Simulation summary

We ran r2SCAN+rVV10 on Ni4CuO5 in C2/m and found that its density is 6.92 g/cc, its energy relative to competing phases is 13 meV/atom and its cohesive energy is 4.92 eV per atom. When BaSbCl in P4/nmm is calculated with r2SCAN, the density is 5.12 g/cc, the energy relative to competing phases is 11 meV/atom, the cohesive energy is 3.87 eV per atom and the DOS at the Fermi level is 0.10 per eV per atom.